* Co$_2$Ga$_2$Ge (No. 164), neutral germanium vacancy, Ge-rich limit: r2SCAN (remark: ends as Co on Ge's site beside a vacancy of Co) formation energy 1.21 eV
* AlTi$_4$N$_3$ (No. 194), neutral nitrogen vacancy, 2a site (0, 0, 0), N-rich conditions: r2SCAN formation energy 3.47 eV